DFT results

Co2Pt2PdNi (space group P4mm), +0.75% biaxial strain in the (001) plane by MACE-MPA-0 (machine-learned potential) => strain energy E_s 1.038 meV/atom, mean in-plane stress σ_∥ (positive = tensile) 1.645 GPa
orthorhombic KFr3Br4 (space group Cmmm, #65), +3% [010] uniaxial strain by GGA-PBEsol => strain energy E_s 3.104 meV/atom, uniaxial stress (+ tensile, − compressive) 0.706 GPa